First-principles data

BaOsF6 in R-3m, Ca replacing Ba (Ca_Ba), 1 in every 4 substituted by GGA-PBEsol -> substitutional energy 1.2 eV